crystal, space group, method, centre of the most intense infrared absorption band [cm⁻¹], integrated intensity of the strongest infrared absorption band [km/mol], total IR intensity [km/mol], "ωLO,max [cm⁻¹]"
orthorhombic B2 Fe3 O6, Pnnm, r²SCAN+U and HSE06, 1261, 2749, 8353, 1402
orthorhombic Be1 Cd1 Te2, Pmn21, r²SCAN+rVV10 and r²SCAN, 384, 342, 1146, 470
CaMnF5, C2/c, r²SCAN+U and HSE06, 602, 691, 2275, 732
rhombohedral dirhodium trisulfate, R-3, r2SCAN, 1038, 6774, 17686, 1248
orthorhombic As2 Ca1 Mg1 Sr1, Cmc21, r²SCAN+rVV10 and r²SCAN, 191, 393, 1566, 322
orthorhombic Ba1 Sc2 Te4, Pnma, r²SCAN+rVV10 and r²SCAN, 196, 700, 2932, 250
orthorhombic C1 F1 N1 S1 Sn1, Pnma, r²SCAN+rVV10 and r²SCAN, 2147, 1067, 3279, 2176
trigonal O6 Sb1 Ti1 Y1, P312, r2SCAN, 294, 2765, 9882, 731
tetragonal Hg1 Te2 Zn1, P-4m2, r²SCAN+rVV10 and r²SCAN, 173, 192, 579, 186
orthorhombic Ca1 O6 Pd1 Pt2, Cmmm, r2SCAN, 573, 1479, 4465, 684
BaCuScTeSe2, Cmcm, r²SCAN+rVV10 and r²SCAN, 139, 761, 1993, 255
monoclinic Bi6 O16 Ti1 V2, C2, r2SCAN, 298, 2789, 32473, 939
monoclinic bismuth manganese trioxide, C2/c, r²SCAN+U and PBEsol+U, 311, 804, 5396, 607
rhombohedral B1 In1 S2, R-3m, r2SCAN, 741, 389, 1697, 752
monoclinic Al2 Te5, C2/m, r²SCAN+rVV10 and r²SCAN, 70, 655, 2220, 366
triclinic Cr2 O14 P4 Sr1, P-1, r²SCAN+U and HSE06, 988, 3503, 18355, 1282